Computed values

4H-SiC (#186), nearest-neighbor P(C)–H(i) pair, 4H polytype, charge 0, Cs symmetry, local vibrational mode: the 3rd highest of 3 by RPBE at r²SCAN's lattice => harm. freq. 1293 cm^-1
freestanding ZrO2 membrane with (101) faces and 8 cation layers, derived from the polar oIII polymorph (Pca2_1), polar axis c, with 2 × (F⁻ added on the positive face and O replaced by F on the negative face) per 37 Å² cell by HSE06 on r²SCAN+rVV10 geometries (remark: not checked against measurements) => relative energy of the parent bulk polymorph, referenced to bulk monoclinic P21/c 62.7 meV per cation, vacuum level step across the film (positive-polarization side minus negative-polarization side) 1.88 eV, change in ionization potential relative to the bare film (from the bulk VBM, averaged over both surfaces) -0.06 eV
adsorbate-free Mo(110), C atom (in C3H7Si; bonded to 2 H, C and Si) of reacted Si(nPr)Cl3 (split into C3H7Si (on Mo) and 3 × Cl (on Mo)), coverage 0.89 per nm² by r²SCAN+rVV10 (remark: other products may be lower) => C-H bond distance 1.10 Å, internuclear distance of the carbon-carbon bond 1.53 Å, C-Si bond distance 1.88 Å, height z (z = 0 at the top heavy atom of the adsorbate-free surface) 3.7 Å
gas-phase reaction AlHF2 → AlF + HF by r²SCAN-D4//PBE0-D3(BJ) (remark: the same calculation in ωB97M-V missed its lab check on main-group barriers) => enthalpy barrier at 298 K for one step 297.5 kJ mol⁻¹
amorphous In-Ga-Zn oxide (In:Ga:Zn = 2:1:1), O atom (bonded to 4 In; 2.78 Å from the defect) at interstitial H (charge +1; as a hydroxyl; nearest metals Zn at 2.5 Å, In at 2.7 Å, In at 2.8 Å, In at 3.2 Å and In at 3.2 Å) by r2SCAN (remark: such values missed their lab check; a learned potential made the glass) => ¹⁷O NMR quadrupolar coupling parameter C_Q -2.17 MHz, EFG asymmetry parameter η 0.55
hexagonal GaN (P63mc) in which Zn substitutes for 2.08% of the Ga (dopant concentration 9.2×10²⁰ cm⁻³), periodic array of neutral dopants, at the undoped r2SCAN lattice, no spin-orbit coupling by r2SCAN (remark: the same calculation in HSE06 missed its lab check) => calculated carrier-induced bandgap shift at matched hole density (undoped host, uniform neutralising background) 0.022 eV, absorption-edge blueshift for the pristine host with as many holes and a uniform compensating background 0.250 eV, hole optical mass in the jellium-doped pure host at equal carrier density 1.46 m_0, ħω_p (unscreened, undoped host with jellium background, equal hole density) 0.929 eV
monoclinic HfO2, Ru(Hf), net spin 1 μB at charge -1 and 0 μB at charge -2 by HISS => total mass-weighted distortion ΔQ (-1/-2) 1.80 amu^½ Å, largest single-atom relaxation between charge states -1 and -2 0.13 Å
SiCl4 adsorbed on bare anatase TiO2(101), coverage 0.86 per nm², intact by rev-vdW-DF2//r²SCAN+rVV10 (remark: not checked against measurements; at best metastable, as a reacted form is lower in r2SCAN+rVV10) => adsorption energy (negative if bound) -0.51 eV
pair of neutral Na and Xe atoms in vacuum, lowest electronic state found, relative to the separate atoms by scalar-relativistic Hartree-Fock (remark: not checked against measurements; the basis may hold a barely bound electron too tightly) => interaction energy at a separation of 0.35 Å 3009.2 eV
short-circuited TaN(111)/HfO2(001)/TaN(111) capacitor with a polar Pca2_1 film and Ta-terminated electrodes, 8 cation planes thick, rock-salt TaN strained to fit the film, abrupt single-domain model, polarization counted from cubic fluorite, planes counted from the interface that the polarization points away from by r²SCAN+rVV10 (remark: not checked against measurements; an electrode reconstructed) => PDOS of cation plane 7 at the Fermi level 0.015 per eV per cation, PDOS of cation plane 8 at the Fermi level 0.27 per eV per cation
an isolated pair of neutral Al and Ru atoms, lowest electronic state found, relative to the separate atoms by scalar-relativistic MP2 (remark: not checked against measurements; less sure, as one determinant describes the pair poorly) => interaction energy at a separation of 0.7 Å 376.5 eV
MoSe2 with 4 layers stacked AbA, CaC, AcA, CaC from the bottom up, sites lettered from the bottom, anions in capitals by rev-vdW-DF2 (remark: not checked against measurements) => a (fixed at the monolayer value) 3.294 Å, interlayer binding energy per interface 22.86 meV Å⁻², potential step ΔV (upper minus lower vacuum) 54.7 mV, 2D electric polarization along the upward surface normal 0.484 pC/m
clean copper (111) surface, reaction Cu(hfac)2 → Cu(hfac)* + hfac* (Cu(hfac)2 = bis(hexafluoroacetylacetonato)copper), 1.48 nm² cell, gas at 10 Pa by transition-state theory on r²SCAN+rVV10 (remark: this method missed its lab check on sticking probabilities; a lower, reacted state exists; the adsorbed molecule has a nearly broken bond; the product can fall back, so it assumes a further step that takes 1 s) => log10 of net reaction events per site per second at 150 °C, disregarding competing reactions 2.0, log10 of net reaction events per site per second at 250 °C, disregarding competing reactions 1.4, log10 of net reaction events per site per second at 350 °C, disregarding competing reactions 1.0, log10 of net reaction events per site per second at 450 °C, disregarding competing reactions 0.6
Ga-substituted polar orthorhombic Hf0.5Zr0.5O2 with Ga on 6.25% of cation sites and 1.56% of the O sites vacant to compensate it, (001) film at 0% biaxial strain, one quasi-random Hf15Zr15Ga2O63 cell, single domain, axis 1 the long one and 3 along the polarization as counted from fluorite by r2SCAN (remark: not checked against measurements) => d33,eff of a clamped film along the film normal -2.90 pm/V
clean (0001) face of Al2O3 in the alpha phase, surface Al atom (bonded to 3 O, and to C of the adsorbate; 0.7 Å above the adsorbate-free surface's top heavy atom) beside reacted SiMe3F (split into C2H6FSi (on Al and O) and CH3 (on Al)), coverage 0.73 per nm² by PBEsol ΔSCF on r²SCAN+rVV10 geometries (remark: its lab check passed, but had no case like this; its calibration, in a metal, may not carry over; other products may be lower) => Al 2p3/2 XPS peak position on a binding-energy scale zeroed at the adsorbate-free surface's vacuum level and calibrated with one measured line 77.97 eV
TiB2(0001)/w-AlN(0001)/TiB2(0001) junction in short circuit with Ti termination of both electrodes, 8 cation planes thick, AlB2-type TiB2 strained to fit the film, abrupt single-domain model, at the interface that the polarization points toward by r²SCAN+rVV10 (remark: not checked against measurements) => areal density of contacts between aluminum in the film and titanium in the electrode 36.0 per nm², d_min(Al_film–Ti_electrode) 2.88 Å, average Al(film)–Ti(electrode) contact distance 2.88 Å
HfSiO4 (amorphous), one He atom, at one cell's lowest site, centred 3.15 Å from the nearest atom of the undisturbed glass, closest contact He to O 3.15 Å by r²SCAN on r²SCAN+rVV10 geometries (remark: not checked against measurements; a learned potential made the glass) => gas insertion energy E_ins (w.r.t. the free gas, negative for binding) -0.01 eV
non-crystalline InGaZnO4 formed by cooling at 270 kelvin per picosecond, Ga atom (neighbours O at 1.88, 1.89, 1.93, 1.93 and 2.06 Å; nearest metal Zn at 2.96 Å; 2.49 Å from the defect) at interstitial H (charge +1; as a hydroxyl; nearest metals Ga at 2.3 Å, In at 2.5 Å, Ga at 2.5 Å, Zn at 2.6 Å and Ga at 2.7 Å) by r2SCAN (remark: not checked against measurements; a learned potential made the glass; without the cell's charged background, about 0.2 eV higher per unit of positive charge; with the core hole its sign may differ) => initial-state Ga 1s core-level shift (CLS) from the mean Ga binding energy in the defect-free film 0.04 eV, initial-state gallium 1s core-electron binding energy minus that of the same atom without the defect 0.47 eV
reaction PH2(NCO)(g) + e⁻ → PH2⁺(g) + NCO⁻(g) + e⁻ by r²SCAN-D4//ωB97X-D3(BJ) (remark: not checked against measurements) => thermochemical threshold at 0 K 10.20 eV
amorphous Si3N4 with 4.3 NH2 and 4.3 NH per nm², reaction N-H* + Hf(MeCp)2Me(OMe) → N-Hf(MeCp)2(OMe)* + CH4 (Hf(MeCp)2Me(OMe) = methoxo(methyl)bis(methylcyclopentadienyl)hafnium) at a full inhibitor layer of butanal (bound by butanal → C4H8O*; 0.9 per nm²), 1.16 nm² cell by r²SCAN+rVV10 (remark: one patch of a glass that a learned potential made; the slab has a lower form) => H–C distance of the forming or breaking bond in the activated complex 1.38 Å, Hf–N distance of the forming or breaking bond in the activated complex 2.33 Å, N–H distance of the forming or breaking bond in the activated complex 1.29 Å, Hf–C distance of the forming or breaking bond in the activated complex 2.66 Å
Ge–H bond oxidation in GeF3-H by aqueous H2O2, 3 further explicit waters, etchant at 1 mol/L, multistep oxidation by r²SCAN-D4/SMD//B3LYP-D4 (remark: this method missed its lab check; ωB97M-V's barriers for Ge and SiGe are far above those from measured etch rates) => free energy of activation ΔG_act (25 °C, max. rise from reactants or any prior minimum) 57.0 kJ mol⁻¹, log10 k (Eyring, per bond, k in s⁻¹, 25 °C, 1 M etchant) 2.8
α-cristobalite SiO2(101) with a surface Si-H density of 4.9 nm⁻², reaction Si-H* + BuSH → Si-SBu* + H2 (BuSH = butanethiol), 1.63 nm² cell by optB88-vdW//r²SCAN+rVV10 (remark: not checked against measurements) => ΔE, separated reactants → adsorbed products -0.91 eV, reaction energy between isolated reactants and isolated products -0.86 eV, energy cost of desorbing the volatile by-product 0.05 eV
acid dissociation [TaF4(OH)(H2O)] ⇌ [TaF4(OH)2]⁻ + H⁺ in water by ωB97M-V/SMD//B3LYP-D4 with no outer waters and a literature proton hydration energy (remark: this method missed its lab check; the method's mean absolute error on like measurements is 4.1 log units) => negative base-10 logarithm of the acid dissociation constant at 25 °C -3.8, standard reaction free energy ΔG° at 25 °C -21.5 kJ mol⁻¹
an isolated pair of neutral Ar and Sr atoms, lowest electronic state found, relative to the separate atoms by scalar-relativistic MP2 (remark: not checked against measurements) => interaction energy at a separation of 0.9 Å 209.5 eV, interaction energy at a separation of 1 Å 141.9 eV, interaction energy at a separation of 1.2 Å 70.27 eV, interaction energy at a separation of 1.3 Å 49.90 eV, interaction energy at a separation of 1.4 Å 35.76 eV, interaction energy at a separation of 1.5 Å 25.79 eV